Compound	Space group	Case	Functional	Remark	Result
Sr2Pd	I4/mcm, tetragonal	-	TASK	-	density of states N(E) averaged over approximately E_F ± 0.2 eV 0.377 states/eV per atom
ScCu4Al	F-43m, cubic	Zn incorporated on the Al sublattice (ZnAl), substitution level 1/4	DFT-r2SCAN	-	density of states N(E) averaged over approximately E_F ± 0.4 eV 0.334 states/eV per atom
SrCaMgP2	Cmc21	-	r²SCAN+D3(BJ)	-	enthalpy of formation -1.3 eV per atom
Pb5Sn2Se6Te	P1, triclinic	neutral Pb vacancy (VPb) (site 1 of 5), simulation box of 28 atoms	DFT-PBEsol	-	mean outward NN displacement Δr around the defect 0.088 Å; largest atomic shift in the host crystal 0.284 Å
CuIn2Sn2	C2/c	-	DFT-r2SCAN	-	density of states N(E) averaged over approximately E_F ± 0.4 eV 0.397 states/eV per atom
Tl5Cl3Br2	C2/m, monoclinic	-	r²SCAN+SOC	-	theoretical band-gap energy 2.5 eV
Ca2AgTeO6	P1, triclinic	neutral O vacancy (VO) (site 2 of 6), simulation box of 30 atoms	HSEsol+SOC	-	density of states N(E) averaged over approximately E_F ± 0.4 eV 0.102 states/eV per atom
LiTiP2O7	P2_1, monoclinic	neutral O vacancy (VO) (site 6 of 7), supercell size: 44 atoms, reference: pure elements	MACE-MPA-0 (machine-learned potential)	-	E_f 4.0 eV
BeZn3S4	P-43m, cubic	-	PET-MAD-S 1.6 (machine-learned potential)	-	ν_VRH 0.273; aggregate compressional wave velocity V_P 5.970 km/s; S-wave velocity of the polycrystalline material 3.337 km/s; elastic Debye temperature θ_D 420.6 K
MgV4S8	F-43m, cubic	(001) surface plane, 9.7 Å thick	DFT-PBEsol	-	work function Φ 5.5 eV
Fe3Ge	Pm-3m, cubic	Mn incorporated on the Ge sublattice (MnGe), substitution level 1/8	r²SCAN+rVV10	doubtful: the run may have ended in a false, metastable or unconverged electronic or spin state	substitution energy 1.1 eV
Sr3Co2O4Cl2	I4/mmm	-	DFT-HSE06	-	theoretical band-gap energy 0.0 eV
RbH2OF	Pnma, orthorhombic	-	DFT-PBEsol	-	mean atomic volume 14 Å^3/atom
SrMgIrO6	P312, trigonal	neutral Sr self-interstitial (Sr_i), simulation box of 27 atoms	DFT-PBEsol	-	density of states N(E) averaged over approximately E_F ± 0.4 eV 0.629 states/eV per atom
TiMn2S6	-	neutral S vacancy (VS) (next to 2 Mn and 1 Ti) in a sheet, supercell size: 27 atoms, reference: pure elements	DFT-PBEsol	-	E_f 1.6 eV
WInO4	P2_1/c, monoclinic	N incorporated on the O sublattice (NO) (2-fold site), substitution level 1/16	r²SCAN+D3(BJ)-ATM	-	density of states N(E) averaged over approximately E_F ± 0.4 eV 0.337 states/eV per atom
RuCoAl2	P4mm	Au substituting for Co (site 3 of 3), 1 in 12	MVS	-	density of states N(E) averaged over approximately E_F ± 0.4 eV 0.569 states/eV per atom
MgScCu2	Fm-3m, cubic	(110) surface plane, 6.7 Å thick	HSEsol	-	density of states N(E) averaged over approximately E_F ± 0.2 eV 0.559 states/eV per atom
ZrTaCSn	P-3m1, trigonal	-	r²SCAN+D3(BJ)	-	enthalpy of formation -0.7 eV per atom
TiSn3S2Se6	-	Te incorporated on the S sublattice (TeS) (next to 2 Sn and 1 Ti) in a sheet, with 25% tellurium	HLE17	doubtful	ionization energy 7.3 eV
Ag2AuVS4	I-42m, tetragonal	-	MACE-MPA-0 (machine-learned potential)	without LO-TO splitting	highest Γ-point phonon frequency 359 1/cm
Fr2MgS2	Ibam, orthorhombic	Sb incorporated on the S sublattice (SbS), substitution level 1/12	DFT-PBEsol	-	substitution energy 3.2 eV
TeO3	C2/m	sheet, 1 layer	r²SCAN+D3(BJ)	-	electron effective mass m* 0.50 m0
CrPd2Au6	C2/m, monoclinic	(001) surface plane, 6.1 Å thick	PET-OMat-S (machine-learned potential)	not the ground state	surface energy per unit area 1.1 J/m2
L12 Fe3Ga	Pm-3m, cubic	Ag incorporated on the Ga sublattice (AgGa), substitution level 1/8	DFT-r2SCAN	-	unit cell dimension a 3.658 Å; doped-site bond distance d_avg, averaged over the 12 nearest neighbours 2.632 Å; lattice volume change on a per-atom basis 1.401 %
MgYCu	Pbcm, orthorhombic	In incorporated on the Mg sublattice (InMg), substitution level 1/8	optB88-vdW	doubtful: it includes the strain energy of another functional's geometry	substitution energy -0.7 eV
SrSn2Se3	Pmc2_1, orthorhombic	(110) surface plane, 11.3 Å thick	DFT-HSE06	-	CBM depth below vacuum 3.1 eV
rhombohedral BiFeO3	R3c, rhombohedral	Pt incorporated on the Bi sublattice (PtBi), substitution level 1/8	optB86b-vdW	-	M_tot per cell 0.998 μB; largest local magnetic moment (spin contribution) 3.635 μB
Zr4AsN2S	P-6m2, hexagonal	neutral S self-interstitial (S_i), supercell size: 32 atoms, reference: pure elements	DFT-r2SCAN	-	E_f 3.8 eV
Cd3Hg2S4Te	Imm2, orthorhombic	(100) surface plane, 8.5 Å thick	DFT-PBEsol	-	ionization energy 5.3 eV
Rb2CdF4	I4/mmm, tetragonal	(001) surface plane, 6.9 Å thick	LDA+SOC	-	CBM depth below vacuum 2.1 eV
Pb4Sn3Se2Te5	Cm, monoclinic	Sb incorporated on the Pb sublattice (SbPb) (site 4 of 4), substitution level 1/12	optB86b-vdW	doubtful: it includes the strain energy of another functional's geometry	substitution energy 1.2 eV